rutile hafnium(IV) oxide(001) surface (6.4 Å film) was studied in HSE06@PBE, where its E_vac − E_VBM equals 7.7 eV.
Within LDA, trigonal MgCd2SeTe2(11-20) surface (space group P3m1) (4.5 Å film) is found to have an E_vac − E_VBM of 5.9 eV.
rhombohedral Al4P2AsSb(11-20) surface (space group R3m) (8.1 Å film) was studied in HSE06, where its E_vac − E_VBM equals 5.6 eV.
Within WC, the (11-20) surface of Cd2SSe (space group R3m) (4.3 Å film) is found to have an E_vac − E_VBM of 5.9 eV.